First-principles data

| compound | space group | functional | calculated band gap [eV] |
|---|---|---|---|
| SnFCl | P4/nmm | DD-PBE0 | 3.50 |